First-principles data

Task: estimate the scalar-relativistic CCSD(T) result for a single gas-phase pair of neutral Na and Si atoms (most stable electronic state found, E = 0 for the dissociated atoms) (remark: not checked against measurements).
Answer: interaction energy ΔE_int at 0.35 Å 1024.1 eV, interaction energy ΔE_int at 0.4 Å 740.0 eV, interaction energy ΔE_int at 0.45 Å 557.6 eV, interaction energy ΔE_int at 0.5 Å 436.8 eV, interaction energy ΔE_int at 0.6 Å 274.0 eV and interaction energy ΔE_int at 0.7 Å 158.9 eV

Q: What does optB88-vdW//rev-vdW-DF2 give for Ta(CH3CH(CH2)CH3)Cl4* → TaCl4* + CH3CH(CH2)CH3* on the Al-terminated Al3Ta(110) surface (remark: the same calculation in rev-vdW-DF2 missed its lab check)?
A: The activation energy (Ea) relative to the adsorbed reactant state is 0.46 eV.

Q: What does r²SCAN give for a Ga atom (neighbours O at 1.85, 1.85 and 1.86 Å; H at 1.61 Å; nearest metal Zn at 2.81 Å; 1.61 Å from the defect) at an O vacancy holding one H (charge +1; as H on metal; the missing O was bonded to 2 Ga and 2 Zn; nearest metals Zn at 1.7 Å, Ga at 1.7 Å, Ga at 2.3 Å, Zn at 2.6 Å and Zn at 3.6 Å) in amorphous InGaZnO4 (remark: not checked against measurements; a learned potential made the glass; without the cell's charged background, about 0.2 eV higher per unit of positive charge; with the core hole its sign may differ)?
A: The initial-state ΔBE(Ga 1s) vs. the Ga mean in the defect-free film is 0.24 eV and the initial-state Ga 1s core-level binding energy shift relative to the same atom in the defect-free structure is 0.09 eV.

Q: What does B2GP-PLYP-D3(BJ)//ωB97X-D3(BJ) give for the gas-phase dissociative electron attachment e⁻ + InH(NEtMe) → InH + NEtMe⁻ (remark: not checked against measurements)?
A: The Eth (thermochemical, 0 K) is 0.55 eV.

Q: What does LAK with a full core hole on r2SCAN geometries give for an O atom (neighbours In at 2.07 Å (which has 5 O), In at 2.08 Å (6 O), In at 2.10 Å (5 O); 2.94 Å from the defect) at an O vacancy (charge +2; the missing O was bonded to 3 In; nearest metals In at 2.4 Å, In at 2.6 Å, In at 2.8 Å, In at 3.8 Å and In at 3.9 Å) in amorphous In2O3 (remark: such values missed their lab check; a learned potential made the glass)?
A: The E_onset(with defect) − E_onset(without defect) for the same atom's O K-edge absorption is -0.31 eV and the ΔE_centroid (O K-edge XAS, relative to the same atom without the defect) is -0.07 eV.

Task: estimate the HSE result for Mg substituting for In, with H added, near the a-HfO2/a-In2O3 interface (3.0 Å into the a-In2O3 from interface 1) (remark: one site in one model; not checked against measurements).
Answer: E_bind (> 0 if bound) relative to interstitial H 4.9 Å into amorphous In2O3, EF at CBM (a-In2O3) 0.31 eV

Q: What does ωB97M-V with measured sublimation enthalpies and rev-vdW-DF2's formation energy of the solid give for the reaction Sc(acac)3(g) + 3 [Al(CH3)2Cl]2(g) → Al3Sc(s) + 3 Al(acac)Cl2(g) + 4 CH3CCH(g) + 10 H2(g) (acac: acetylacetonate) (remark: this method missed its lab check)?
A: The 298 K reaction enthalpy is 13.24 eV.

Q: What does PBEsol on r2SCAN+rVV10 geometries give for a free-standing (001) film of 6 cation layers cut from monoclinic (P21/c) Hf0.5Zr0.5O2 (Hf and Zr in alternate planes, with 1 HF taken up on each face per 27 Å² cell) (remark: not checked against measurements)?
A: The surface energy γ (mean of both faces, relative to the crystal and free HF at 0 K) is 0.15 J m-2, the energy measured from the monoclinic (P21/c) bulk and a reservoir of free HF at 0 K is 42.2 meV per cation, the parent-crystal ΔE vs. bulk monoclinic (P21/c) is 0.1 meV per cation and the binding energy per adsorbed HF relative to the pristine film (negative for favorable binding) is -2.436 eV.

Q: What does optB88-vdW//r2SCAN+rVV10 give for tetrakis(dimethylamido)hafnium adsorbed on a full inhibitor layer of 2,2,6,6-tetramethyl-3,5-heptanedione (enol) (bound by Hthd → C11H19O2* + ½ H2; 1.9 per nm²) on Ru (0001), bare (A = 1.57 nm² per cell) (remark: not checked against measurements)?
A: The molecular E_ads, negative for exothermic adsorption is -0.87 eV.

Task: estimate the r²SCAN result for cubic MoAl12 (Im-3) (r²SCAN geometry).
Answer: product of bulk resistivity and electron mean free path, ρ₀λ, for constant mean free path 21.8 ×10⁻¹⁶ Ω m²

Task: estimate the HSE result for B replacing Zn in cubic ZnSe (defect charge of +1).
Answer: B self-force constant (same in all directions) 10.2 eV/Å²

Q: What does r2SCAN+rVV10//rev-vdW-DF2 give for the reaction Rh(acac)(CO)2* → Rh(CH3C(O)CHC(CH2)O)(CO)2* + H* on Rh(111) precovered with 10.2 O per nm² (1.57 nm² cell, acac: acetylacetonate) (remark: the same calculation in rev-vdW-DF2 missed its lab check on clean surfaces' barriers; the slab's lower magnetic state isn't used)?
A: The activation energy (Ea) relative to the adsorbed reactant state is 1.55 eV and the transition-state energy relative to the gas-phase reactant is 0.15 eV.

Task: estimate the HISS result for H_i in amorphous Ga2O3 (averaged over samples, EF at the CBM, relative to ½H2) (remark: a learned potential made the glass; not checked against measurements).
Answer: formation energy of the most favorable site in the +1 charge state 0.10 eV and formation energy E_f at the most favorable site for charge -1, with the -1 state restricted to the hydride -0.31 eV

Task: estimate the rev-vdW-DF2 result for CHCHO(a) → CHCO(a) + H(a) on the Cu(111) facet (remark: this method missed its lab check).
Answer: activation energy (Ea) relative to the adsorbed reactant state 0.98 eV

Q: What does HSE06 ΔSCF give for a Ge atom (bonded to 4 O at 1.73 to 1.75 Å; 3.7 Å into the amorphous GeO2 from the interface) in a stack of GeO2 on (111) germanium (remark: atoms' shifts narrowly missed their lab check; one small model of the interface; includes this model's interface dipole)?
A: The Ge 2p core-electron binding energy shift (ΔCEBE), with the average inside the germanium set to zero is 2.18 eV.

Q: What does rev-vdW-DF2 give for the reaction CH2NH2* → CHNH2* + H* on Al-terminated θ-CuAl2(001) (remark: not checked against measurements)?
A: The reaction energy for separately adsorbed reactants and products is -0.07 eV.

Q: What does HSE06 on r2SCAN geometries give for the extrinsic stacking fault on (111) in AlN (F-43m) (remark: not checked against measurements)?
A: The fault energy per unit area is -184 mJ/m².

Task: estimate the ωB97M-V/SMD//B3LYP-D4 with 12 explicit outer waters result for the aqueous species Zn(C4H4O6)(OH)(H2O)4⁻ (octahedral, singlet, ligand bound by 1 carboxyl O, protonated at alcohol O ×2; ligand, in any protonation state: L-tartrate).
Answer: net IAO charge on the outer-sphere waters -0.23 e

Task: estimate the ωB97M-V//ωB97X-D3(BJ) result for the gas-phase dissociation Pd(acac)2⁺ → Pd(acac)⁺ + acac (acac: acetylacetonato) (remark: not checked against measurements).
Answer: energy of dissociation at 0 K 3.14 eV

Task: estimate the HSE06 on r2SCAN geometries result for an H atom (of a hydroxyl; nearest O at 0.974 and 2.12 Å; its O has In at 2.14 Å (which has 5 O), In at 2.22 Å (6 O)) at interstitial H (charge -1; as a hydroxyl; nearest metals In at 2.6 Å, In at 2.7 Å, In at 3.0 Å, Zn at 3.0 Å and In at 3.2 Å) in amorphous In-Ga-Zn oxide (In:Ga:Zn = 4:2:3) (remark: such values missed their lab check, which had only other elements; a learned potential made the glass; metals trap two of the electrons, and in HSE06 such forms are almost never as stable as charge +1).
Answer: ²H quadrupole coupling constant C_Q 0.276 MHz and EFG tensor asymmetry 0.02

Task: estimate the r2SCAN+rVV10 result for a C atom (bonded to 3 H and C) of intact adsorbed MeCHO on amorphous Al2O3 with 7.2 OH per nm² (coverage 0.90 per nm²) (remark: one small patch, and a learned potential made the glass; the surface is metastable, as it has a lower form; at best metastable, as a reacted form is lower).
Answer: minimum C–H bond length 1.09 Å, C-H bond length (max) 1.10 Å, length of the C–C bond 1.47 Å and vertical position with respect to the top non-H surface atom prior to adsorption 2.1 Å

Q: What does r2SCAN+rVV10//rev-vdW-DF2 give for the reaction TaH3Cp2* → TaH3(Cp)* + (Cp)* on Si-terminated TaSi2(10-12) (remark: this method puts whole depositions too far uphill; the surface itself rearranges)?
A: The reaction energy for separately adsorbed reactants and products is -1.23 eV.

Q: What does r2SCAN-D4//ωB97X-D3(BJ) give for the formation of the AsH⁺/OH⁻ ion pair in electron collisions with free AsH(OH) molecules (remark: not checked against measurements)?
A: The Eth (thermochemical, 0 K) is 11.41 eV.

Q: What does ωB97M-V//ωB97X-D3(BJ) give for O⁻ production by DEA to gas-phase MoO2H with Mo(O)H as the neutral fragment (remark: not checked against measurements; unsure, as CCSD(T) disagrees)?
A: The Eth (thermochemical, 0 K) is 4.81 eV.

Task: estimate the HSE result for substitutional N on the Se site (N_Se) in 2H-tungsten diselenide (remark: may be too deep; not checked against measurements).
Answer: (0/-1) level relative to the valence band maximum 0.46 eV and (0/-1) level's depth below the conduction band minimum 1.06 eV

Task: estimate the LAK on r2SCAN geometries result for an In atom (bonded to 5 O; 3.09 Å from the defect) at interstitial H (charge +1; as a hydroxyl; nearest metals Zn at 2.4 Å, In at 2.6 Å, Ga at 2.6 Å, In at 2.8 Å and In at 3.1 Å) in amorphous oxide with a metal composition of In:Ga:Zn = 5:1:3 (remark: such values missed their lab check, which had only other elements; a learned potential made the glass).
Answer: ¹¹⁵In C_Q 213 MHz

Q: What does HSE give for As on N's site in wurtzite GaN (P63mc) (in its lowest form at each charge) (remark: not checked against measurements)?
A: The formation energy relative to the unstrained crystal at -1.5% hydrostatic volume strain, defect charge 0 is 327 meV, the formation energy relative to the unstrained crystal at +1.5% hydrostatic volume strain, defect charge 0 is -318 meV, the change in defect formation energy at -2% biaxial strain in the (001) plane for charge state 0 is 647 meV, the change in defect formation energy at +2% biaxial strain in the (001) plane for charge state 0 is -618 meV, the change in defect formation energy at -1% strain under uniaxial stress along [100] for charge state 0, most favorable orientation is 107 meV and the change in defect formation energy at +1% strain under uniaxial stress along [100] for charge state 0, most favorable orientation is -108 meV.

Q: What does scalar-relativistic r2SCAN give for a single gas-phase pair of neutral Li and Sb atoms (lowest electronic state found, interaction energy divided by the bare nuclear Coulomb repulsion) (remark: not checked against measurements)?
A: The screening function Φ(R = 0.35 Å) is 0.142, the screening function Φ(R = 0.4 Å) is 0.116, the screening function Φ(R = 0.45 Å) is 0.0962, the screening function Φ(R = 0.5 Å) is 0.0812, the screening function Φ(R = 0.6 Å) is 0.0592 and the screening function Φ(R = 0.7 Å) is 0.0426.

Q: What does r2SCAN with spin–orbit coupling give for YRh3C (Pm-3m) (r2SCAN structure)?
A: The mean Fermi velocity vF is 5.54 ×10⁵ m/s.

Task: estimate the ωB97M-V/C-PCM//B3LYP-D4 result for HF2⁻-mediated Si–O bond breaking with NH4⁺ participation in the SiO2 model compound Si(OH)F2-OSi(OH)3 in water (associative mechanism, 3 additional explicit waters, preformed etchant complex at 1 mol/L) (remark: this method missed its lab check).
Answer: ΔG(isolated reactants → Si–O cleavage TS4) at 25 °C 1.7 kJ/mol and ΔG of the product complex vs. separated reactants (25 °C) -16.3 kJ/mol

Task: estimate the r2SCAN with HSE06 band edges + a hydrogenic model with r2SCAN's band mass result for substitutional B on the O site (B_O) in cubic strontium titanate (Pm-3m) (optimal growth conditions for doping, B at -0.77 eV and O at -4.62 eV on a chemical-potential scale where the pure elements are 0) (remark: not checked against measurements).
Answer: E_form at the VBM (q = +4) -9.81 eV, E_form at the VBM (q = +3) -6.49 eV, E_form at the VBM (q = +2) -3.17 eV, E_form at the VBM (q = +1) 0.16 eV and E_form at the VBM (q = 0) 3.49 eV

Q: What does HSE give for a Ga vacancy near the interface of Al2O3 on GaN(0001) (interface 1: Ga-polar GaN(0001) against Al2O3, site 6.1 Å into GaN with 4 N neighbours) (remark: one site in one model; the defect moves or rebonds away from this site; this method missed its lab check)?
A: The A_iso(14N) of the atom with the highest spin population, q = +2 is 66.4 MHz.